CuLaSi (No. 194), under uniaxial strain of -3% in the [11-20] direction by PET-OMat-S (machine-learned potential) (remark: without LO-TO splitting) => highest phonon wavenumber at q = 0 (without LO–TO splitting) 297 cm-1
Na2Ni3 (C2/m) by r2SCAN meta-GGA (remark: doubtful) => highest zone-center phonon frequency of the computed cell 326.1 cm-1